Computed values

We ran hybrid DFT (HSE06) on SnGe₂Si₂C in #1 and found that its energy of mixing ΔE_mix (reference states: Ge₃Si₂C and Sn₃Si₂C, both in space group Imm2) is -4.174 meV per atom.